Calculated properties

Crystal & Case & Functional & Remark & k∥-conserving fraction of electron reflection & Proportion of electrons scattered into another band on reflection \\
\hline
Ti adatom on CsCl-type NiAl(110), one per surface cell & surface cell area 93 Å² & r²SCAN & not checked against measurements & 0.57 & 0.10 \\
fcc Cu(110) with 8.3 nm⁻² of H, randomly deposited and then annealed & ensemble average over 2 supercells, each 108 Å² in surface area & r²SCAN & not checked against measurements; the samples are probably one ordered structure & 0.31 & 0.00 \\
Al adatom on bcc Mo(110), one per surface cell & surface cell area 112 Å² & r²SCAN & not checked against measurements & 0.72 & 0.23 \\